PBEsol gives CoNi3GeSi3 in Pm (remark: doubtful: the cell and its end members may not have kept one structure) an energy relative to the composition-weighted average of Ni4GeSi3 and Co4GeSi3 in their Pm forms of -14.7 meV atom⁻¹.